Ga(NH2)2⁺ + H + 2e⁻ channel in electron ionization of gaseous GaH(NH2)2 by CCSD(T)//ωB97X-D3(BJ) (remark: not checked against measurements) -> thermodynamic threshold energy at 0 K 10.23 eV
oxygen vacancy (V_O) close to the interface between amorphous HfO2 and amorphous Al2O3, 1.7 Å into the amorphous HfO2 from interface 2, at a site bonded to 1 Al + 2 Hf by HSE06 (remark: one site in one model; the carrier is trapped on other atoms nearby; this method missed its lab check) -> 177Hf isotropic hyperfine interaction at the main spin-bearing atom, charge state +1 181.2 MHz
zinc blende AlN with Nd on 16.7% of the cation sites, stress-free, one quasi-random Al40Nd8N48 cell by HSE06 on r²SCAN+rVV10 geometries (remark: this method missed its lab check; 4f levels left out) -> calculated band gap E_g (counting any defect levels) 3.82 eV
beta-silicon nitride (space group P6_3/m), V_N–O_N pair, charge +1, spin 1/2, on the N site with 3 Si at a mean 1.73 Å and the N site with 3 Si at a mean 1.74 Å, about Cs symmetry, nucleus: N with 3 Si at 1.71 to 1.73 Å, 2.79 Å from the atom with the most spin by r²SCAN on HSE06 geometries (remark: this charge is never the stable one; in a test radical the isotropic part was over 25% off the all-electron value) -> a_iso(¹⁴N) 30.3 MHz, b(¹⁴N) in A∥ = a + 2b 7.10 MHz
amorphous InGaZnO4 cooled from the melt at 3 K/ps, Zn atom (bonded to 4 O; to 5 O without the defect; 3.56 Å from the defect) at an O vacancy holding two H (charge +2; as one H on metal and a hydroxyl; the missing O was bonded to 2 In and 1 Ga; nearest metals Ga at 1.9 Å, In at 2.0 Å, In at 2.3 Å, Ga at 3.3 Å and Zn at 3.6 Å) by r2SCAN (remark: not checked against measurements; a learned potential made the glass; without the cell's charged background, about 0.2 eV higher per unit of positive charge; with the core hole its sign may differ) -> Zn 1s BE shift (initial state only) vs. mean Zn BE of the defect-free film 0.60 eV, Zn 1s binding energy shift without final-state effects, relative to the same atom in the absence of the defect 0.21 eV
HfO2 in the tetragonal P42/nmc structure with Al replacing 6.25% of the cations, charge-balanced by vacancies on 1.56% of the O sites, clamped to the polar phase's (001) plane at +1% biaxial strain, in its own lowest orientation, one quasi-random Hf30Al2O63 cell by LDA (remark: not checked against measurements; the tetragonal cell is distorted, and is tetragonal only on average) -> average high-frequency dielectric constant ε_∞ 5.01
bare W(110), surface W atom (bonded to H and 10 W, and to C of the adsorbate; level with the adsorbate-free surface's top heavy atom; one of 3 alike) beside intact adsorbed (2,4-dimethylpentadienyl)(ethylcyclopentadienyl)ruthenium, coverage 0.88 per nm² by PBEsol ΔSCF on r²SCAN+rVV10 geometries (remark: its lab check passed, but had no case like this; partly dissociated, with a bond stretched by over 18%) -> binding energy of the W 4f7/2 photoemission line (zero at the Fermi level, calibrated using one measured line) 31.24 eV, XPS chemical shift of W 4f7/2 from the substrate component -0.16 eV
amorphous SiO2 with a surface OH density of 4.1 nm⁻², band of the O-H stretch of hydrogen-bonded OH bonded to Si (the highest in wavenumber of 3 such; one mode per cell) at the reacting site after the step O-H* + SiMe3(NMe2) → O-SiMe2(NMe2)* + CH4, 1.5 nm² cell by rev-vdW-DF2 (remark: not checked against measurements; one small patch, and a learned potential made the glass; the product may have lower forms) -> IR intensity per cell with the field normal to the surface 12 km/mol